First-principles data

According to PBE, ScAlBN3 (P3m1) has a calculated band gap of 2.7 eV.
According to SevenNet-0 (machine-learned potential), MgZnGe2O6 (R3) (remark: without LO-TO splitting) has a top optical phonon of 663 cm⁻¹.
According to r²SCAN, Na1 O4 Ti1 V1 (Pnma) has a largest spin moment on one atom of 1.790 μB.
According to RPBE, Pb3ZrTi2O9 (Pmm2) has a calculated band gap of 2.2 eV.